- NaBaY(BO$_{3}$)$_{2}$ (space group R$\bar{3}$, No. 148): r2SCAN mean atoms-in-molecules (AIM) charge on Na 0.89 e, mean atoms-in-molecules (AIM) charge on Ba 1.62 e, mean atoms-in-molecules (AIM) charge on Y 2.28 e, mean atoms-in-molecules (AIM) charge on B 2.40 e, mean atoms-in-molecules (AIM) charge on O -1.60 e
- SmRh$_{2}$Sn$_{4}$ (space group Pnma, No. 62): r2SCAN mean atoms-in-molecules (AIM) charge on Sm 1.46 e, mean atoms-in-molecules (AIM) charge on Rh -1.06 e, mean atoms-in-molecules (AIM) charge on Sn 0.17 e
- LaAc$_{2}$CuS$_{5}$ (space group Cmc2$_{1}$, No. 36): r2SCAN mean atoms-in-molecules (AIM) charge on La 1.88 e, mean atoms-in-molecules (AIM) charge on Cu 0.42 e, mean atoms-in-molecules (AIM) charge on Ac 2.08 e, mean atoms-in-molecules (AIM) charge on S -1.29 e
- Y$_{2}$IrGa (space group P4/mmm, No. 123): r2SCAN mean atoms-in-molecules (AIM) charge on Y 1.61 e, mean atoms-in-molecules (AIM) charge on Ir -2.07 e, mean atoms-in-molecules (AIM) charge on Ga -1.16 e
- Ca$_{3}$Ga$_{3}$SbSi$_{2}$O$_{14}$ (space group P321, No. 150): r2SCAN mean atoms-in-molecules (AIM) charge on Ca 1.67 e, mean atoms-in-molecules (AIM) charge on Ga 1.98 e, mean atoms-in-molecules (AIM) charge on Sb 3.09 e, mean atoms-in-molecules (AIM) charge on Si 3.30 e, mean atoms-in-molecules (AIM) charge on O -1.47 e
- Ca$_{3}$Rh$_{6}$Si$_{5}$ (space group Pmmn, No. 59): r2SCAN mean atoms-in-molecules (AIM) charge on Ca 1.40 e, mean atoms-in-molecules (AIM) charge on Rh -1.04 e, mean atoms-in-molecules (AIM) charge on Si 0.41 e
- Rb2InGaBr6 (space group Fm-3m): r²SCAN+rVV10 mean atoms-in-molecules (AIM) charge on Rb 0.89 e, mean atoms-in-molecules (AIM) charge on In 1.46 e, mean atoms-in-molecules (AIM) charge on Ga 0.75 e, mean atoms-in-molecules (AIM) charge on Br -0.67 e
- B2 LaAg: r2SCAN mean atoms-in-molecules (AIM) charge on La 1.32 e, mean atoms-in-molecules (AIM) charge on Ag -1.32 e
- VCoCuAl (space group F$\bar{4}$3m, No. 216): r2SCAN mean atoms-in-molecules (AIM) charge on V 0.99 e, mean atoms-in-molecules (AIM) charge on Co -1.59 e, mean atoms-in-molecules (AIM) charge on Cu -1.10 e, mean atoms-in-molecules (AIM) charge on Al 1.70 e
- ScMg2Au (space group F-43m): r2SCAN mean atoms-in-molecules (AIM) charge on Sc 1.38 e, mean atoms-in-molecules (AIM) charge on Mg 1.27 e, mean atoms-in-molecules (AIM) charge on Au -3.93 e
- MgAg3Sn2 (space group Cmcm): r2SCAN mean atoms-in-molecules (AIM) charge on Mg 1.52 e, mean atoms-in-molecules (AIM) charge on Ag -0.54 e, mean atoms-in-molecules (AIM) charge on Sn 0.04 e
- C$_{14}$H$_{8}$BrFe$_{2}$NO$_{6}$S$_{2}$ (space group P$\bar{1}$, No. 2): r²SCAN+rVV10 mean atoms-in-molecules (AIM) charge on N -1.26 e, mean atoms-in-molecules (AIM) charge on H 0.08 e, mean atoms-in-molecules (AIM) charge on Fe 0.80 e, mean atoms-in-molecules (AIM) charge on C 0.50 e, mean atoms-in-molecules (AIM) charge on O -1.20 e, mean atoms-in-molecules (AIM) charge on S -0.30 e
- Zr$_{2}$AsTe (space group P6$_{3}$/mmc, No. 194): r2SCAN mean atoms-in-molecules (AIM) charge on Zr 1.52 e, mean atoms-in-molecules (AIM) charge on As -1.84 e, mean atoms-in-molecules (AIM) charge on Te -1.21 e
- YInO$_{3}$ (space group P6$_{3}$/mmc, No. 194): r2SCAN mean atoms-in-molecules (AIM) charge on Y 2.27 e, mean atoms-in-molecules (AIM) charge on In 1.92 e, mean atoms-in-molecules (AIM) charge on O -1.39 e
- Mn$_{3}$SnO$_{8}$ (space group P2, No. 3): r²SCAN+U mean atoms-in-molecules (AIM) charge on Mn 2.05 e, mean atoms-in-molecules (AIM) charge on Sn 2.63 e, mean atoms-in-molecules (AIM) charge on O -1.10 e
- ordered Ba0.5Ca0.5InCl3 (space group #146): r²SCAN+rVV10 mean atoms-in-molecules (AIM) charge on Ba 1.61 e, mean atoms-in-molecules (AIM) charge on Ca 1.60 e, mean atoms-in-molecules (AIM) charge on In 0.78 e, mean atoms-in-molecules (AIM) charge on Cl -0.80 e
- C$_{26}$H$_{36}$N$_{4}$O$_{6}$ (space group P$\bar{1}$, No. 2): r²SCAN+rVV10 mean atoms-in-molecules (AIM) charge on C 0.36 e, mean atoms-in-molecules (AIM) charge on H 0.10 e, mean atoms-in-molecules (AIM) charge on O -1.25 e, mean atoms-in-molecules (AIM) charge on N -1.32 e
- LaGaBi$_{2}$ (space group P6/mmm, No. 191): r²SCAN+rVV10 mean atoms-in-molecules (AIM) charge on La 1.48 e, mean atoms-in-molecules (AIM) charge on Ga -0.09 e, mean atoms-in-molecules (AIM) charge on Bi -0.70 e
- Ba2RhPdIn4 (space group Amm2): r2SCAN mean atoms-in-molecules (AIM) charge on Ba 1.20 e, mean atoms-in-molecules (AIM) charge on Rh -1.07 e, mean atoms-in-molecules (AIM) charge on Pd -0.99 e, mean atoms-in-molecules (AIM) charge on In -0.08 e
- Cu$_{2}$AgZn$_{2}$ (space group P4/mbm, No. 127): r2SCAN mean atoms-in-molecules (AIM) charge on Cu -0.18 e, mean atoms-in-molecules (AIM) charge on Ag -0.08 e, mean atoms-in-molecules (AIM) charge on Zn 0.22 e
- Y$_{3}$Ti$_{3}$Rh$_{9}$Si$_{2}$ (space group P$\bar{6}$2m, No. 189): r2SCAN mean atoms-in-molecules (AIM) charge on Y 1.73 e, mean atoms-in-molecules (AIM) charge on Ti 1.46 e, mean atoms-in-molecules (AIM) charge on Rh -1.21 e, mean atoms-in-molecules (AIM) charge on Si 0.65 e
- NaSr4Sb3O12 (space group P21/c): r2SCAN mean atoms-in-molecules (AIM) charge on Na 0.87 e, mean atoms-in-molecules (AIM) charge on Sr 1.64 e, mean atoms-in-molecules (AIM) charge on Sb 3.00 e, mean atoms-in-molecules (AIM) charge on O -1.37 e
- SrTa4S8 (space group C2/m): r2SCAN mean atoms-in-molecules (AIM) charge on Sr 1.60 e, mean atoms-in-molecules (AIM) charge on Ta 1.80 e, mean atoms-in-molecules (AIM) charge on S -1.10 e
- La4GeTe3 (space group Cmmm): r²SCAN+rVV10 mean atoms-in-molecules (AIM) charge on La 1.54 e, mean atoms-in-molecules (AIM) charge on Ge -1.95 e, mean atoms-in-molecules (AIM) charge on Te -1.40 e